- Sr2PtZn in P21/m: r2SCAN color coordinate L* 76, CIE 1976 a* coordinate -6, b* (CIELAB color) 10, chroma C* 11
- ScCo4Sn in F-43m: r2SCAN color coordinate L* 84, CIE 1976 a* coordinate 2, b* (CIELAB color) 5, chroma C* 5
- Sc2Mg2Ag3 in R-3m: r2SCAN color coordinate L* 77, CIE 1976 a* coordinate 4, b* (CIELAB color) 6, chroma C* 7
- Sc2SbP in R-3m: r2SCAN color coordinate L* 69, CIE 1976 a* coordinate 0.00, b* (CIELAB color) -6, chroma C* 6
- YRu6P4 in P-6m2: r2SCAN color coordinate L* 76, CIE 1976 a* coordinate 3, b* (CIELAB color) -2, chroma C* 3
- antiperovskite Yb3SnO in Pm-3m: r2SCAN color coordinate L* 68, CIE 1976 a* coordinate 1, b* (CIELAB color) -4, chroma C* 4
- ErMg2 in P63/mmc: r2SCAN color coordinate L* 75, CIE 1976 a* coordinate 3, b* (CIELAB color) -8, chroma C* 9
- Ti7NbN8 in Fm-3m: r2SCAN color coordinate L* 91, CIE 1976 a* coordinate -5, b* (CIELAB color) 36, chroma C* 37